With RPBE on rescaled PBEsol geometries, we obtain for a kink in the A-type step on the (111) surface of copper [Fm$\bar{3}$m] (non-reconstructed (15 13 23) vicinal model, 11.4 Å between kinks, 8.3 Å terraces) (remark: the same calculation in r2SCAN+rVV10 missed its lab check; not converged with the slab's thickness or the k-mesh) a kink formation energy of 112 meV, a mean distance between thermal kinks (estimated at 25 °C for independent kinks) of 9.9 nm, a mean distance between thermal kinks (estimated at 200 °C for independent kinks) of 2.2 nm and a mean distance between thermal kinks (estimated at 400 °C for independent kinks) of 1.1 nm.